Computed values

r2SCAN+rVV10//rev-vdW-DF2 gives ring-opening reaction of cyclo[CCCH$_2$CH$_2$CCCH$_2$CH]* to adsorbed CCH$_2$CH$_2$CCCH$_2$CHC over Ru(0001) (remark: the same calculation in rev-vdW-DF2 missed its lab check) an activation barrier from the adsorbed reactant of 0.43 eV.